Simulation summary

Mn2GeCl6 in C2/m (spins up-up-down-down) was studied in optB86b-vdW+U, where its net magnetization equals 0.00 μ_B/atom.
Within PBEsol+DMFT, Co2Cu4Al in R3m is found to have a largest paramagnetic-state d-shell local moment at long times of 0.927 μB, a max. instantaneous d moment of 1.646 μB and a ratio of the quasiparticle effective mass to the band mass of 2.021.
Ti2Co4AlCu in P4/mmm (pressurized to 10 GPa) was studied in r²SCAN, where its average volume per atom equals 11.2 Å3/atom.
Within PET-MAD-S 1.6 (machine-learned potential), Ir2Ga5 in C2/c is found to have an average volume per atom of 16.4 Å3/atom.
Within HSE06, CaCoCuSi2 in I-4m2 (remark: doubtful: a missing or small moment may come from starting with too little spin, or none) is found to have a formation energy per atom of -0.26 eV per atom.
Within WC, SrZrIrAl in F-43m is found to have a lowest q = 0 optical phonon frequency ν_opt (minus sign if imaginary) of 112.2 cm-1.
Co4NiCu5 in P3m1 was studied in MACE-MPA-0 (machine-learned potential), where its VRH shear modulus G equals 62.33 GPa, its Hill-averaged Young's modulus equals 165.3 GPa, its c11 equals 263.2 GPa, its c12 equals 143.3 GPa, its c13 equals 82.74 GPa and its c33 equals 286.0 GPa.
Within HSE06, Ca2Rh3Pt in R-3m (at 2.5 GPa) is found to have a density of states within about 0.2 eV of the Fermi energy of 0.372 states/eV per atom.